formula	system	functional	Ba partial atomic charge (IAO) [e]	IAO charge on the L-tartrate ligand [e]	average H2O ligand charge (IAO) [e]	net charge of the coordinated OH group in the intrinsic atomic orbital basis [e]	partial charge on the most positive H atom from intrinsic atomic orbital analysis [e]
aqueous [Ba(C4H4O6)(OH)(H2O)5]⁻	distorted dodecahedral, singlet, ligand bound by 2 carboxyl O, protonated at alcohol O ×2; ligand, in any protonation state: L-tartrate	ωB97M-V/SMD//B3LYP-D4 with no outer waters	1.83	-1.73	-0.05	-0.82	0.423